Computed values

Y2Cu3Ga [#8] by r2SCAN meta-GGA -> Ga-site bond length averaged over the 4 nearest neighbours 2.544 Å
ordered LiGa0.5Al0.5SeS [#5] by HSE06 hybrid DFT -> Ga-site bond length averaged over the 4 nearest neighbours 2.365 Å